formula, space group, system, functional, remark, result
W2MnPtNi2, P4mm, -, PET-OMat-S (machine-learned potential), not the ground state, frequency of the lowest Γ-point optical mode (negative values denote imaginary frequencies) 65.02 1/cm
Ba2PtNi3, R-3m, -, r²SCAN, -, average DOS within approximately ±0.2 eV of the Fermi level 0.460 states/eV per atom; Hill-averaged shear modulus GH 25.53 GPa; Hill-averaged Young's modulus 69.70 GPa; C11 119.7 GPa; C12 65.33 GPa; C13 70.07 GPa
Cs₂N₂F, "C2/m, No. 12", -, PET-MAD-S 1.6 (machine-learned potential), -, formation energy per atom -1.27 eV/atom
Al₃Ga₂InAs₆, "R3, No. 146", -, GGA-PBEsol, -, atomic volume 23.6 A^3/atom
Nb2GaC MAX phase, P63/mmc, +1% uniaxial strain along [0001], BEEF-vdW, -, atomic volume 14.7 A^3/atom
ordered Ga₀.₅Al₀.₅Se, "P6̄m2, No. 187", -, PBEsol+D3(BJ), -, electron effective mass 0.57 m₀
Cu₄Pd₈Sc₃Y, "Immm, No. 71", [001] axis strained uniaxially by +1.5%, r²SCAN, -, lattice parameter a 5.805 Å; unit-cell parameter b 7.354 Å; c 11.79 Å; D_calc 8.768 g/cc; mean NN distance 2.731 Å; shortest Cu–neighbor distance in the first coordination shell 2.707 Å
C₆H₄BrNO, "P2₁, No. 4", P = 2 GPa, r2SCAN+D3(BJ), doubtful, electron effective mass 5.07 m₀